FrRb<sub>3</sub>I<sub>4</sub> (Cmmm), constrained to the FrK<sub>3</sub>I<sub>4</sub> lattice by r²SCAN → lowest optical phonon at the zone centre (negative if imaginary) 16.90 cm⁻¹, mean electronic relative permittivity 2.795, long-wavelength refractive index (mean over directions) 1.672
Mg3ZnSi2O8 (Cm), +2% uniaxial strain along [001] by rigid-ion Morse (force field) → lowest optical phonon at the zone centre (negative if imaginary) 72.96 cm⁻¹
PTe (I4/mmm) by GGA-PBEsol → lowest optical phonon at the zone centre (negative if imaginary) 88.85 cm⁻¹
LuTaSe<sub>4</sub> (P2/c) by HSE → lowest optical phonon at the zone centre (negative if imaginary) 50.03 cm⁻¹
Rb<sub>2</sub>KAu<sub>3</sub>Bi<sub>2</sub> (R-3m) by GGA-PBEsol → lowest optical phonon at the zone centre (negative if imaginary) 15.93 cm⁻¹
TlGaSSe (R3m) by rVV10 → lowest optical phonon at the zone centre (negative if imaginary) 20.18 cm⁻¹
CaZn2WAs4 (I-42m) by HSE → lowest optical phonon at the zone centre (negative if imaginary) 35.09 cm⁻¹
LaYO3 (P-3m1), at 7.5 GPa by r²SCAN → lowest optical phonon at the zone centre (negative if imaginary) 85.26 cm⁻¹, mean lattice thermal conductivity at 300 K 6.335 W/(m K), lattice thermal conductivity across the c axis at 300 K 6.284 W/(m K), lattice thermal conductivity along the c axis at 300 K 6.439 W/(m K), mean lattice thermal conductivity at 300 K with a single isotope of each element 6.338 W/(m K)